Calculated properties

| Formula | Space group | Functional | Remark | Average electron effective mass [m_e] |
|---|---|---|---|---|
| orthorhombic BrI | Cmcm, orthorhombic | rev-vdW-DF2 | doubtful: it relaxed to a cell whose proportions differ from the given one's by over 8% | 0.76 |